Simulation summary

| Formula | Space group | Functional | Result | measured |
|---|---|---|---|---|
| AgCdGaF6 | P-31c | HSE06 | computed E_g^dir 3.67 eV; computed band gap with SOC 3.59 eV | - |
| InS | R-3m | r²SCAN | computed E_g^dir 1.13 eV | InS (β, orthorhombic): smallest direct gap 2.58 eV |
| FrRb2PdF5 | P4/mbm | HSE06 | computed E_g^dir 4.69 eV; computed band gap with SOC 4.56 eV; computed E_g^dir (with SOC) 4.57 eV | - |
| Ag2PuBr6 | P2_1/c | HSE06 | computed E_g^dir 1.06 eV | - |
| Pt2GeO6 | C2/m | HSE06 | computed E_g^dir 3.62 eV; computed band gap with SOC 3.29 eV; computed E_g^dir (with SOC) 3.65 eV | - |
| Mn12O7F17 | P1 | HSE06 | computed E_g^dir 1.68 eV | - |
| C32H24N2O2 | P-1 | HSE06 | computed E_g^dir 3.24 eV; computed band gap with SOC 3.21 eV | - |
| Cu6CrO8 | Fm-3m | r²SCAN+U | computed E_g^dir 0.74 eV | - |
| Ca2ScMoO6 | P21/c | HSE06 | computed E_g^dir 1.43 eV | - |
| CeYBr5 | P2_1/m | HSE06 | computed E_g^dir 1.10 eV | - |
| LaMnAl11O19 | P6_3mc | HSE06 | computed E_g^dir 5.12 eV | - |
| Li2CdCl4 | Imma | HSE06 | computed E_g^dir 5.14 eV; computed band gap with SOC 5.14 eV | - |
| K2BaPuF8 | I-4m2 | HSE06 | computed E_g^dir 3.95 eV | - |
| CaPbSn2Cl8 | P-1 | HSE06 | computed E_g^dir 4.18 eV; computed band gap with SOC 3.58 eV; computed E_g^dir (with SOC) 3.58 eV | - |
| MgAl2O4 | Imma | HSE06 | computed E_g^dir 6.64 eV; computed band gap with SOC 6.64 eV | - |
| C6H2O2N2Cl2 | P-1 | HSE06 | computed E_g^dir 2.55 eV; computed band gap with SOC 2.49 eV | - |